Zr₃Tc₂In [P4/mmm] / r2SCAN+rVV10 / shear modulus of elasticity: 62 GPa / modulus of elasticity in tension: 162 GPa
Y₅Ir₂Te₂ [Cmce] / r2SCAN / shear modulus of elasticity: 29 GPa / modulus of elasticity in tension: 76 GPa
chromium metaphosphate [P6̄c2] / r2SCAN+U / shear modulus of elasticity: 22 GPa / modulus of elasticity in tension: 59 GPa
Zr₆ZnGa [P4/mmm] / r2SCAN / shear modulus of elasticity: 52 GPa / modulus of elasticity in tension: 132 GPa
Zn₂GaO₂N [Cmc2₁] / r2SCAN+rVV10 / shear modulus of elasticity: 59 GPa / modulus of elasticity in tension: 158 GPa
AgV(SO₄)₂ [C2/m] / r2SCAN+U / shear modulus of elasticity: 16 GPa / modulus of elasticity in tension: 43 GPa
GaSiO3 [C2/c] / r2SCAN+rVV10 / shear modulus of elasticity: 65 GPa / modulus of elasticity in tension: 168 GPa
Rh₂ZnGe [Fm3̄m] / r2SCAN / shear modulus of elasticity: 67 GPa / modulus of elasticity in tension: 181 GPa
iron monoaluminide [P4/mmm] / r2SCAN / shear modulus of elasticity: 81 GPa / modulus of elasticity in tension: 205 GPa; vs measured: FeAl (ordered bcc, Pm-3m): Young's modulus 263 GPa
Mn₃Al₂B₂ [Cmmm], no spin / r2SCAN / shear modulus of elasticity: 144 GPa / modulus of elasticity in tension: 356 GPa
Fe4Ni [I4/m] / r2SCAN / shear modulus of elasticity: 75 GPa / modulus of elasticity in tension: 198 GPa
Li₂Rh₃B₂ [Pbam] / r2SCAN / shear modulus of elasticity: 87 GPa / modulus of elasticity in tension: 223 GPa
MgZn2S3 [Fdd2] / r2SCAN+rVV10 / shear modulus of elasticity: 29 GPa / modulus of elasticity in tension: 76 GPa
UPt₂Si [Cmcm] / r2SCAN / shear modulus of elasticity: 59 GPa / modulus of elasticity in tension: 160 GPa
TaW₇ [P4/mmm] / r2SCAN / shear modulus of elasticity: 146 GPa / modulus of elasticity in tension: 377 GPa
AgCu₂AsTe₄ [I4̄] / r2SCAN+rVV10 / shear modulus of elasticity: 16 GPa / modulus of elasticity in tension: 43 GPa
CdSnSbP [I212121] / r2SCAN+rVV10 / shear modulus of elasticity: 24 GPa / modulus of elasticity in tension: 62 GPa
AgAlTeSe [I2₁2₁2₁] / r2SCAN+rVV10 / shear modulus of elasticity: 16 GPa / modulus of elasticity in tension: 44 GPa
Sc₁₀In₃Te₃ [P6̄2m] / PBEsol / shear modulus of elasticity: 45 GPa / modulus of elasticity in tension: 113 GPa
Zr₆P₂O [C2/m] / r2SCAN / shear modulus of elasticity: 74 GPa / modulus of elasticity in tension: 190 GPa
Rb₂AuSb [Cmcm] / r2SCAN+rVV10 / shear modulus of elasticity: 7 GPa / modulus of elasticity in tension: 19 GPa
Sr₂NiRh [R3m] / r2SCAN / shear modulus of elasticity: 11 GPa / modulus of elasticity in tension: 28 GPa
Ti₂PTe₂ [R3̄m] / r2SCAN+D4 / shear modulus of elasticity: 26 GPa / modulus of elasticity in tension: 64 GPa
Sr₂ErTaO₆ [P2₁/c] / r2SCAN / shear modulus of elasticity: 84 GPa / modulus of elasticity in tension: 214 GPa